Computed values

With DFT (r2SCAN), we obtain for Br2 Cs1 H1 [I4/mcm] an average volume per atom of 35 Å³/atom.